Simulation summary

rhombohedral V2Te3 (R-3) by optB86b-vdW => density of states within about 0.2 eV of the Fermi level 1.042 states/eV per atom, spin polarisation near the Fermi level 85.36 %, largest spin moment on one atom 2.029 μB
tetragonal Hf2ZrSi2N5 (I4/mmm) by rSCAN => density of states within about 0.2 eV of the Fermi level 0.322 states/eV per atom
VPt3 (Pm-3m), on the lattice of FePt3 by PBE => density of states within about 0.2 eV of the Fermi level 1.048 states/eV per atom, mean Fermi velocity 2.698 10⁵ m/s, spin polarisation near the Fermi level 72.35 %, largest spin moment on one atom 1.402 μB; vs observed: unstrained VPt3 (phase not stated): ordered moment 1 μB (for V, 1.7 K, atomically ordered)
NaLaPb2O6 (Amm2) by PBEsol (remark: doubtful) => density of states within about 0.2 eV of the Fermi level 0.044 states/eV per atom